{"compound": "W(CH3) adsorbed on Si-terminated tetragonal WSi2(112) precovered with 4.8 CH per nm²", "system": "1.24 nm² cell", "method": "rev-vdW-DF2", "remark": "the surface itself rearranges", "minimum adsorbate–surface W–Si distance [angstrom]": 2.44, "shortest W_ads–W_surf distance [angstrom]": 3.19, "d(W–C) in the adsorbate [angstrom]": 2.12, "d_max(C-H) within the adsorbate [angstrom]": 1.11}